DFT results

PBEsol gives InPt2Mg (space group I4/mmm) a D(E) averaged from about 0.2 eV below to about 0.2 eV above E_F of 0.231 states/eV per atom, a ⟨v_F⟩ of 10.61 10⁵ m/s, a VRH shear modulus G of 63.02 GPa, an aggregate Young's modulus Y (VRH) of 166.8 GPa, an elastic modulus C11 of 219.3 GPa and an elastic modulus C12 of 112.7 GPa.

r2SCAN predicts that Sn2CuBa (space group R-3m) has a basal-plane resistivity scaling figure of merit (ρ_0λ) of 21.88 10⁻¹⁶ Ω m² and a ρ_0 × λ (∥ c) of 32.40 10⁻¹⁶ Ω m².

r2SCAN gives ZnCuTiMg (space group F-43m) an a-axis length of 6.222 angstrom, a mass density of 5.545 g/cm3, an average nearest-neighbour interatomic distance of 2.694 angstrom, a shortest Zn nearest-neighbour distance of 2.694 angstrom and a first-shell Zn bond distance (max.) of 2.694 angstrom.

r2SCAN gives AlCo2Si2 (space group P-3m1) (+1.5% biaxial strain in the (10-10) plane, other dimensions held) a frequency of the lowest Γ-point optical mode (negative values denote imaginary frequencies) of 207.1 cm⁻¹.

r2SCAN+rVV10 predicts that In2CdF4 (space group I4/mmm) has a volume of 16 Å³ per atom.

HSE06 gives ordered Sn0.25Ge0.75S0.5Se0.5 (space group R3m) (-1.5% biaxial strain in the (0001) plane) (remark: doubtful: it relaxed to a cell whose proportions differ from the given one's by over 8%) a strain energy of 1.911 meV/atom and an avg. in-plane stress (+ = tension) of -0.637 GPa.

PET-OMAD-S (machine-learned potential) gives V4CrFe (space group P4/mmm) (+1% biaxial strain in the (001) plane) (remark: without LO-TO splitting) a top zone-centre optical mode of 318 cm⁻¹.

r2SCAN gives CdMg6O7 (space group I4/mmm) a volume of 10 Å³ per atom.

r2SCAN gives L12 MnPt3 (space group Pm-3m) (-0.8% biaxial strain in the (110) plane) a mass density of 17.95 g/cm3, an average nearest-neighbour interatomic distance of 2.742 angstrom, a shortest Pt nearest-neighbour distance of 2.742 angstrom, a first-shell Pt bond distance (max.) of 2.785 angstrom and a strain perpendicular to the (110) plane of 0.736 %.

HISS gives HgNa2GeTeSSe2 (space group P1) a volume of 27 Å³ per atom.

r2SCAN predicts that Al2Li (space group Fm-3m) (remark: without LO-TO splitting) has a top zone-centre optical mode of 486 cm⁻¹.

HSE06 gives ordered Sn0.875Ge0.125 (space group Cm) (at 4 GPa) a calculated band gap of 0.0 eV.